Calculations on the (100) surface of epsilon1-Cu3Ge (space group Pmmn) (10.4 Å film) with r²SCAN yield a surface energy of 1.08 J/m². Calculations on the (110) face of orthorhombic LaSO (space group Cmce) (10.7 Å thick film) with LDA (remark: doubtful: it includes the strain energy of another functional's geometry) yield a surface energy of 1.17 J/m². With r2SCAN+SOC, we obtain for the (110) face of tetragonal Hf₂RuZn (space group P4/mmm) (9.1 Å thick film) a surface energy of 1.95 J/m². Calculations on the (010) surface of PdIn2 (space group Fddd) (7.4 Å film) with WC (remark: doubtful: it includes the strain energy of another functional's geometry) yield a surface energy of 0.95 J/m². With MACE-MPA-0 (machine-learned potential), we obtain for the (112̄0) face of trigonal HgZn₂Se₂Te (space group P3m1) (8.4 Å thick film) a surface energy of 0.15 J/m². Calculations on the (110) face of tetragonal Ta₂Mo (space group I4/mmm) (6.8 Å thick film) with r²SCAN yield a surface energy of 2.82 J/m². With SevenNet-l3i5 (machine-learned potential), we obtain for the (001) face of tetragonal CsF₂ (space group I4/mmm) (10.7 Å thick film) a surface energy of 0.18 J/m². Calculations on the (10-10) surface of IrGa2 (space group P-62m) (18.4 Å film) with r²SCAN yield a surface energy of 1.41 J/m². Calculations on the (110) surface of AgCuSn (space group F-43m) (4.3 Å film) with r²SCAN yield a surface energy of 0.90 J/m². Calculations on the (101̄0) face of hexagonal Zr₂VCo₃ (space group P6₃/mmc) (8.7 Å thick film) with r²SCAN yield a surface energy of 2.44 J/m². Calculations on the (10-11) surface of V7Fe6 (space group R-3m) (11.9 Å film) with GGA-PBEsol (remark: doubtful) yield a surface energy of 3.28 J/m². With HSEsol+SOC, we obtain for the (100) face of orthorhombic La₃B₂N₄ (space group Immm) (5.4 Å thick film) (remark: doubtful: it includes the strain energy of another functional's geometry) a surface energy of 1.44 J/m².